First-principles data

Crystal, Symmetry, Theory, Remark, B/G, P-wave velocity V_P [km/s], Shear-wave speed c_s [km/s], Mean acoustic wave velocity [km/s], Debye temperature θ_D [K], κ_min [W/m-K]
tetragonal RhSrBN, "P4/nmm, tetragonal", r2SCAN meta-GGA, "metallic, and in good metals electrons carry most of the heat", 2.12, 5.79, 3.11, 3.48, 427, 1.1
tetragonal Ga2PtIrCa, "P4/nmm, tetragonal", r2SCAN meta-GGA, "metallic, and in good metals electrons carry most of the heat", 3.69, 4.10, 1.83, 2.07, 234, 0.62
cubic RuCaBa2O6, "Fm-3m, cubic", r2SCAN meta-GGA, "metallic, and in good metals electrons carry most of the heat", 2.04, 5.89, 3.21, 3.58, 437, 1.1
orthorhombic Pt3Nb5, "Cmmm, orthorhombic", r2SCAN meta-GGA, "metallic, and in good metals electrons carry most of the heat", 3.29, 4.90, 2.28, 2.57, 298, 0.80